Calculated properties

Task: estimate the GGA-PBEsol result for YGdAl4 [F-43m].
Answer: atomic volume 19.9 A^3/atom

Task: estimate the MN12-L result for AuCNS [R3m].
Answer: theoretical bandgap energy 0.66 eV

Q: What does PET-OMat-S (machine-learned potential) give for Ca3MoO6 [R-3]?
A: The B_0 is 105 GPa.

Task: estimate the r²SCAN result for ordered CaMnSn0.75Ge0.25 [I4mm] (remark: not the ground state; doubtful; without LO-TO splitting).
Answer: highest phonon wavenumber at q = 0 (without LO–TO splitting) 209 cm-1

Q: What does MACE-MPA-0 (machine-learned potential) give for LaBiO2S [P21/m]?
A: The Debye temperature from elastic constants is 218.9 K.

Q: What does GGA-PBEsol give for GaPS2Se2 [C2] (remark: without LO-TO splitting)?
A: The highest phonon wavenumber at q = 0 (without LO–TO splitting) is 525 cm-1.

Q: What does PET-OMat-S (machine-learned potential) give for CaMg3As2N6 [P1]?
A: The shear modulus (VRH average) is 61.75 GPa, the polycrystalline Young's modulus (Hill) is 157.8 GPa, the highest zone-center phonon frequency of the computed cell is 823.0 cm-1, the mixing energy relative to Mg2AsN3 and Ca2AsN3 in the Cmc21 structure is 15.53 meV/atom, the VRH Poisson's ratio is 0.278 and the speed of sound (longitudinal, polycrystalline) is 7.417 km s⁻¹.

Task: estimate the RPA@r²SCAN result for Ti3TeSe5 [P31m].
Answer: formation energy -1.13 eV/atom

Q: What does GGA-PBEsol give for In3Ga2AlP6 [P-4m2]?
A: The polycrystalline shear wave velocity is 3.049 km s⁻¹ and the Debye temperature from elastic constants is 357.2 K.

Q: What does GGA-PBEsol give for Mn2CrSn [F-43m] (remark: doubtful)?
A: The atomic volume is 13.7 A^3/atom.

Q: What does r²SCAN give for BaPbF6 [R-3m] (on the lattice of BaSnF6)?
A: The static dielectric constant κ is 8.3.

Q: What does GGA-PBEsol give for LaRhBN [P4/nmm]?
A: The single-crystal elastic constant C33 is 318.4 GPa, the single-crystal elastic constant C44 is 66.73 GPa, the VRH Poisson's ratio is 0.321, the speed of sound (longitudinal, polycrystalline) is 5.874 km s⁻¹, the polycrystalline shear wave velocity is 3.016 km s⁻¹ and the Debye temperature from elastic constants is 420.1 K.

Task: estimate the PET-OMat-S (machine-learned potential) result for ordered Sn0.125Ge0.625Si0.25 [Cmm2] (biaxially strained by +4.5% in the (001) plane).
Answer: energy difference ΔE with respect to the unstrained lattice 29.71 meV/atom and mean in-plane normal stress in the tension-positive convention 4.059 GPa

Q: What does r²SCAN give for Mg4AuSn [I422]?
A: The formation energy is -0.21 eV/atom.

Task: estimate the GGA-PBEsol result for MgAsSe2Br [C2/m] (remark: without LO-TO splitting).
Answer: highest phonon wavenumber at q = 0 (without LO–TO splitting) 294 cm-1

Q: What does r²SCAN give for LaTaNbRu3 [I4/mmm] (remark: doubtful: the cell and its end members may not have kept one structure)?
A: The mixing energy relative to LaNb2Ru3 and LaTa2Ru3 in the P4/mmm structure is 0.551 meV/atom.

Task: estimate the r²SCAN result for SnSbAsO6 [P312].
Answer: theoretical min. direct gap 2.119 eV

Task: estimate the TPSS result for ordered Mg0.5Cd0.5Te [I-42d] (remark: doubtful: it includes the strain energy of another functional's geometry).
Answer: formation energy -0.66 eV/atom

Task: estimate the mTASK result for Ti3N4 [R-3m] (remark: doubtful: the gap is so narrow that the bands may be inverted).
Answer: average electron effective mass 0.29 m_0

Task: estimate the HSE result for Zr2VFe3 [R-3m] (remark: doubtful).
Answer: theoretical bandgap energy 0.00 eV

Q: What does HISS give for ordered Sn0.4Si0.6 [Imm2] (at 3 gigapascals) (remark: doubtful)?
A: The theoretical bandgap energy is 0.31 eV.

Task: estimate the r²SCAN result for Na2LiAg3C6 [R32] (uniaxial strain ε = +1.5% along [11-20]).
Answer: lowest zone-centre optic mode frequency (negative when imaginary) 36.33 cm-1, ⟨ε_∞⟩ 3.565 and static refractive index n(0) averaged over directions 1.888

Task: estimate the r²SCAN result for LaPtNiZn [R3m].
Answer: formation energy -0.69 eV/atom

Q: What does r²SCAN give for BeCd2O3 [Imm2] (on the lattice of BeMg2O3)?
A: The average nearest-neighbor distance is 1.710 Å and the ⟨d⟩ from the Cd site to its 4 NNs is 2.050 Å.

Q: What does HSE06+D3(BJ) give for ZrSn2S6 [C2/m]?
A: The atomic volume is 21.8 A^3/atom.

Task: estimate the SevenNet-l3i5+D3(BJ) (machine-learned potential) result for ScPdAs [F-43m].
Answer: atomic volume 19.1 A^3/atom

Task: estimate the rVV10 result for Mg3InAlS6 [R3m].
Answer: average electron effective mass 0.28 m_0

Q: What does HISS give for LaZn2 [P6/mmm]?
A: The theoretical bandgap energy is 0.00 eV.

Q: What does GGA-PBEsol give for LiAlSn2O6 [R3] (remark: doubtful)?
A: The hole effective mass (harmonic mean over directions) is 1.976 m_0.

Q: What does HSE give for MoRu4Co [R3] (remark: without LO-TO splitting)?
A: The highest phonon wavenumber at q = 0 (without LO–TO splitting) is 238 cm-1.

Q: What does MS1 give for MgBeZn2Te4 [P3m1]?
A: The formation energy is -0.53 eV/atom.

Q: What does LDA give for ZnSiPAs [I2_12_12_1]?
A: The atomic volume is 19.5 A^3/atom.